DFT results

- HfN (Fm-3m), randomly placed B atoms on N sites, 12.0 per 100 lattice sites, or 24% of the N sites, atoms at rest, averaged over directions: PBEsol + Kubo-Greenwood (remark: not checked against measurements) residual (zero-temperature) resistivity 28.4 micro-ohm cm, ratio of residual resistivity ρ_0 to defect content 2.4 μΩ cm per % of sites
- beta-silicon nitride, substitutional Y impurity at the Si site (Y_Si), total magnetization (μB): 1 for q = -2, 0 for q = -3, metastable minimum for q = -2: DD-r2SCAN (remark: one charge is never the lowest (negative U)) generalized coordinate change ΔQ, charge states -2/-3 4.00 amu^½ Å, largest shift in atomic position between the relaxed -2 and -3 charge states 0.56 Å
- the reaction Al(hfac)Cl* → Al(hfac)* + Cl* on Al-terminated θ-CuAl2(001), hfac: hexafluoroacetylacetonate: r2SCAN+rVV10//rev-vdW-DF2 (remark: the same calculation in rev-vdW-DF2 missed its lab check) activation energy (E_a) relative to the adsorbed reactant state 1.09 eV
- gas-phase dissociative ionization e⁻ + AlMe2(SMe) → AlMe2⁺ + SMe + 2 e⁻: PBE0-D3(BJ)//ωB97X-D3(BJ) (remark: not checked against measurements) reaction threshold energy from thermochemistry at 0 K 10.00 eV
- 4H-silicon carbide, substitutional Pt impurity at the Si site (Pt_Si), h configuration on the Si sublattice, M(q = +1) = 1 μ_B, M(q = 0) = 2 μ_B: DD-r2SCAN (remark: the spin is unsure; such values missed their lab check) vertical optical emission energy, conduction band to defect, charge +1 before capture 1.93 eV, Franck-Condon photoionization energy for electron release from charge 0 2.52 eV, vertical photoluminescence energy for hole capture at charge 0 0.98 eV, vertical excitation energy from the VBM to the defect level, initial charge state +1 1.57 eV
- reaction of adsorbed NH with adsorbed O to give adsorbed OH and adsorbed N on the Si-terminated (112) surface of tetragonal WSi2: harmonic transition-state theory on r2SCAN+rVV10//rev-vdW-DF2 (remark: the same calculation in rev-vdW-DF2 missed its lab check on barriers; the surface itself rearranges) log10 of the forward rate constant in site⁻¹ s⁻¹ at 200 °C and unit coverages 5.6, log10 of the forward rate constant in site⁻¹ s⁻¹ at 300 °C and unit coverages 6.9, log10 of the forward rate constant in site⁻¹ s⁻¹ at 400 °C and unit coverages 7.9
- dissociative ionization of gaseous MnI(CO) by electron impact to give MnI + CO⁺ + 2 e⁻: B2GP-PLYP-D3(BJ)//ωB97X-D3(BJ) (remark: not checked against measurements; spin-contaminated) reaction threshold energy from thermochemistry at 0 K 14.33 eV
- Be atom inserted into amorphous SiO2, for q = 0, averaged over cells with only the lowest-energy site of each counted: DD-PBE0 on r2SCAN geometries (remark: not checked against measurements; a learned potential made the glass) E_sol (ref. free Be atom) -3.29 eV